Calculated properties

Crystal & Symmetry & System & Theory & Remark & Result \\
\hline
MnCu$_{2}$AgSe$_{4}$ & #40 & - & DFT-PBEsol & - & net magnetization 0.3 μ_B/atom \\
AgScBa$_{2}$O$_{4}$ & #123 & - & DFT-PBEsol & - & heat of formation -2.6 eV/atom \\
Hf5BSn3 & P63/mcm & - & SevenNet-0 (machine-learned potential) & without LO-TO splitting & top zone-centre optical mode 415 cm-1 \\
AgSnZnMnSe4 & C2 & spins parallel & DFT-PBEsol & - & mean density of states in a window of roughly ±0.4 eV centred on E$_{F}$ 0.210 states/eV per atom; spin polarization near E$_{F}$ -15.86 %; largest on-site spin moment 3.811 Bohr magnetons \\
PuOI & #129 & - & rVV10 & doubtful & mean density of states in a window of roughly ±0.2 eV centred on E$_{F}$ 1.992 states/eV per atom; spin polarization near E$_{F}$ 100 % \\
TaVGe & #139 & - & DFT-HSE06 & - & heat of formation -0.2 eV/atom \\
HgSbAs & #156 & - & DFT (LDA) & doubtful: it includes the strain energy of another functional's geometry & ΔE relative to R3m -60.84 meV atom⁻¹ \\
C$_{18}$H$_{10}$Cl$_{2}$N$_{2}$O$_{4}$ & #14 & - & r2SCAN+D3(BJ) & doubtful: two programs disagree under rVV10 & b 3.742 Å \\